DFT results

DFT (PBEsol) gives Ga₄Na (I4/mmm) (uniaxial strain ε = -0.5% along [001]) an electronic DOS in a window of about ±0.2 eV centered on the Fermi energy of 0.211 states/eV per atom, a strain energy of 0.139 meV atom⁻¹ and a σ_uniaxial (tensile > 0) of -0.569 GPa.
optB86b-vdW gives TaN (Fm-3m) (on the lattice of VN) an electronic DOS in a window of about ±0.2 eV centered on the Fermi energy of 0.309 states/eV per atom and an average Fermi velocity of 12.06 10⁵ m/s.
DFT (PBEsol) gives CSi₄ (C2/m) (pressurized to 3 GPa) an electronic DOS in a window of about ±0.2 eV centered on the Fermi energy of 0.095 states/eV per atom.
PW91 gives HfO₆RuSr₂ (I4/m) (biaxially strained by +2% in the (100) plane) an electronic DOS in a window of about ±0.2 eV centered on the Fermi energy of 0.286 states/eV per atom, a spin polarisation near the Fermi level of -99.11 % and a max. atomic spin moment m_s of 1.338 μ_B.
DFT (PBE) gives Li₂NPbSb (P4/mmm) an electronic DOS in a window of about ±0.2 eV centered on the Fermi energy of 0.653 states/eV per atom.
DFT (PBE) predicts that Cu4PdNiSn2 (Pmm2) has an electronic DOS in a window of about ±0.2 eV centered on the Fermi energy of 0.393 states/eV per atom.
DFT (PBEsol) gives Nb₄W₃ (R3m) (in the unit cell of W₃Mo₄) an electronic DOS in a window of about ±0.2 eV centered on the Fermi energy of 0.920 states/eV per atom.
DFT (PBEsol) gives Ba₂O₆RuTi (Fm3̄m) an electronic DOS in a window of about ±0.2 eV centered on the Fermi energy of 0.307 states/eV per atom, a spin polarisation near the Fermi level of -55.55 % and a max. atomic spin moment m_s of 1.219 μ_B.
DFT (PBEsol) gives AgAuIn₂Sn₆ (C2) an electronic DOS in a window of about ±0.2 eV centered on the Fermi energy of 0.403 states/eV per atom.
DFT (PBEsol) predicts that C₃NbTaTi (I4mm) has an electronic DOS in a window of about ±0.2 eV centered on the Fermi energy of 0.334 states/eV per atom.
optB88-vdW predicts that CuGeMg₂O₄ (Cm) (uniaxial strain ε = +1.5% along [001]) has an electronic DOS in a window of about ±0.2 eV centered on the Fermi energy of 0.316 states/eV per atom, a strain energy of 0.688 meV atom⁻¹ and a σ_uniaxial (tensile > 0) of 1.611 GPa.
PW91 gives NaNbO₂ (R3̄m) an electronic DOS in a window of about ±0.2 eV centered on the Fermi energy of 0.356 states/eV per atom.